Calculated properties

DFT-LDA predicts that rhombohedral CdPb₄STe₄ in R3m, #160 has a hole mass (harmonic mean over directions) of 0.222 m_e.
DFT (PBE) gives trigonal Cs₃As₂I₉ in P3̄m1, #164 (remark: doubtful) a hole mass (harmonic mean over directions) of 1.011 m_e.
DFT (PBEsol) gives monoclinic Cd₃ZnMgO₅ in Cm, #8 (remark: doubtful: the gap is so narrow that the bands may be inverted) a hole mass (harmonic mean over directions) of 0.197 m_e.
PBEsol+U gives tetragonal SnTiHf₄Si₂O₁₆ in P4̄m2, #115 a hole mass (harmonic mean over directions) of 7.749 m_e.
DFT (PBEsol) gives ScGa3O6 in R3 a hole mass (harmonic mean over directions) of 1.874 m_e, a highest zone-centre vibration of the computed cell of 658.2 cm⁻¹ and an energy of mixing from Sc2O3 and Ga2O3 in the R-3c structure of 24.19 meV/atom.
PBE+D4 predicts that tetragonal Sr₂K₅Sb₃ in I4/mmm, #139 has a hole mass (harmonic mean over directions) of 0.496 m_e.
DFT (PBEsol) predicts that monoclinic Zn₂MgCdTe₄ in Pm, #6 has a hole mass (harmonic mean over directions) of 0.269 m_e, a shear modulus (Hill average) of 16.48 GPa, a Young's modulus (Hill average) of 43.83 GPa, a highest zone-centre vibration of the computed cell of 260.7 cm⁻¹, an energy of mixing from CdZn3Te4 and CdMg3Te4 in the Pm structure of 13.99 meV/atom and a Poisson's ratio (Hill average) of 0.330.
DFT (PBEsol) gives monoclinic Al₃GaAs₂SbP in Pm, #6 a hole mass (harmonic mean over directions) of 0.174 m_e, a shear modulus (Hill average) of 38.32 GPa, a Young's modulus (Hill average) of 97.06 GPa, a highest zone-centre vibration of the computed cell of 388.0 cm⁻¹, an energy of mixing from GaAl3As2Sb2 and GaAl3As2P2 in the Pm structure of 11.76 meV/atom and a Poisson's ratio (Hill average) of 0.266.